Simulation summary

Crystal, Symmetry, Method, Refractive index, n_max − n_min
tetragonal MgAg₂SiSe₄, I4̄, "r2SCAN, of the electrons alone, at long wavelengths", 2.486, 0.075
orthorhombic Ba₂GeS₄, Pnma, "r2SCAN, of the electrons alone, at long wavelengths", 2.221, 0.108
orthorhombic Al₂SrSiO₃N₂, P2₁2₁2₁, "r2SCAN, of the electrons alone, at long wavelengths", 1.811, 0.029